First-principles data

Crystal; Symmetry; Case; Method; Remark; Result
beta-Si3N4; -; Vac_{N}-Vac_{Si} complex, at the N site with 3 Si neighbors (average distance 1.73 Å), spin moment 3 μB in the +2 charge state and 2 μB in the +1 charge state; HSE06; "the same atoms are lower as another defect; the spin is unsure; such values missed their lab check"; "Franck–Condon relaxation energy in charge state +2 after a vertical transition from charge state +1 0.75 eV; SHR in charge state +2, from the geometry of charge state +1 11; effective mode energy in charge state +2, one-dimensional +2/+1 configuration coordinate 56 meV; Franck–Condon relaxation energy in charge state +1 after a vertical transition from charge state +2 0.71 eV; SHR in charge state +1, from the geometry of charge state +2 10; effective mode energy in charge state +1, one-dimensional +2/+1 configuration coordinate 57 meV"
α-quartz SiO2; P3221; Os on Si's site, net spin 2 μB at charge +2 and 1 μB at charge +1; HISS; "the spin is unsure; such values missed their lab check"; "Franck–Condon relaxation energy in charge state +2 after a vertical transition from charge state +1 1.33 eV; SHR in charge state +2, from the geometry of charge state +1 42; effective mode energy in charge state +2, one-dimensional +2/+1 configuration coordinate 25 meV; Franck–Condon relaxation energy in charge state +1 after a vertical transition from charge state +2 1.44 eV; SHR in charge state +1, from the geometry of charge state +2 38; effective mode energy in charge state +1, one-dimensional +2/+1 configuration coordinate 32 meV"
diamond cubic Si; -; Au_{Si}-F_{i} complex, μ_tot(q = 0) = 2 μB, μ_tot(q = -1) = 1 μB; r2SCAN; "it has rearranged away from the named sites; the spin is unsure; a lower electronic state was found; such values missed their lab check"; "Franck–Condon relaxation energy in charge state 0 after a vertical transition from charge state -1 0.20 eV; Franck–Condon relaxation energy in charge state -1 after a vertical transition from charge state 0 0.13 eV"
monoclinic HfO2; P21/c; Sr on Hf's site, net spin 2 μB at charge +2 and 1 μB at charge +1, in a metastable form at charge +2; DD-r²SCAN; "from an extrapolated curve; such values missed their lab check"; "Franck–Condon relaxation energy in charge state +2 after a vertical transition from charge state +1 1.17 eV; SHR in charge state +2, from the geometry of charge state +1 39"
wurtzite GaN; #186; point defect Vac_{N}, μ_tot(q = +3) = 0 μB, μ_tot(q = +2) = 1 μB; r2SCAN; "one charge is never the lowest (negative U); one charge would lose its carrier to a band; such values missed their lab check"; "Franck–Condon relaxation energy in charge state +3 after a vertical transition from charge state +2 0.73 eV; SHR in charge state +3, from the geometry of charge state +2 32; effective mode energy in charge state +3, one-dimensional +3/+2 configuration coordinate 19 meV; Franck–Condon relaxation energy in charge state +2 after a vertical transition from charge state +3 0.87 eV; SHR in charge state +2, from the geometry of charge state +3 36; effective mode energy in charge state +2, one-dimensional +3/+2 configuration coordinate 21 meV"
4H-SiC; -; point defect Rh_{Si}, h configuration on the Si sublattice, M(q = +1) = 0 μ_B, M(q = 0) = 1 μ_B; DD-r²SCAN; such values missed their lab check; "Franck–Condon relaxation energy in charge state +1 after a vertical transition from charge state 0 0.32 eV; SHR in charge state +1, from the geometry of charge state 0 4.5; effective mode energy in charge state +1, one-dimensional +1/0 configuration coordinate 61 meV; Franck–Condon relaxation energy in charge state 0 after a vertical transition from charge state +1 0.33 eV; SHR in charge state 0, from the geometry of charge state +1 4.6; effective mode energy in charge state 0, one-dimensional +1/0 configuration coordinate 63 meV"
InGaZnO4; #10; point defect S_{O}, cation-ordered model, O sublattice site surrounded by 2 Ga + 2 Zn at 2.03 Å on average, spin moment 0 μB at charge +2 and 1 μB at charge +1, higher-energy local minimum at charge +2; DD-r²SCAN; "one charge is never the lowest (negative U); a lower electronic state was found; from an extrapolated curve; such values missed their lab check"; Franck–Condon relaxation energy in charge state +1 after a vertical transition from charge state +2 3.41 eV
alpha-Al2O3; -; point defect Au_{i}, μ_tot(q = +2) = 1 μB, μ_tot(q = +1) = 0 μB; HSE06; "the same atoms are lower as another defect; it has rearranged away from the named sites; such values missed their lab check"; "Franck–Condon relaxation energy in charge state +2 after a vertical transition from charge state +1 1.34 eV; SHR in charge state +2, from the geometry of charge state +1 59; effective mode energy in charge state +2, one-dimensional +2/+1 configuration coordinate 17 meV; Franck–Condon relaxation energy in charge state +1 after a vertical transition from charge state +2 1.67 eV; SHR in charge state +1, from the geometry of charge state +2 79; effective mode energy in charge state +1, one-dimensional +2/+1 configuration coordinate 17 meV"
diamond-cubic Ge; -; point defect Au_{Ge}, μ_tot(q = -1) = 0 μB, μ_tot(q = -2) = 1 μB; HISS; "the spin is unsure; such values missed their lab check"; "Franck–Condon relaxation energy in charge state -1 after a vertical transition from charge state -2 0.10 eV; SHR in charge state -1, from the geometry of charge state -2 8.1; effective mode energy in charge state -1, one-dimensional -1/-2 configuration coordinate 13 meV; Franck–Condon relaxation energy in charge state -2 after a vertical transition from charge state -1 0.10 eV; SHR in charge state -2, from the geometry of charge state -1 8.3; effective mode energy in charge state -2, one-dimensional -1/-2 configuration coordinate 12 meV"
3C-GaP; -; O_{P}-Zn_{Ga} complex, μ_tot(q = -1) = 1 μB, μ_tot(q = -2) = 0 μB; r2SCAN; "one charge is never the lowest (negative U); the pair isn't bound at some charges; such values missed their lab check"; "Franck–Condon relaxation energy in charge state -1 after a vertical transition from charge state -2 1.11 eV; Franck–Condon relaxation energy in charge state -2 after a vertical transition from charge state -1 0.37 eV"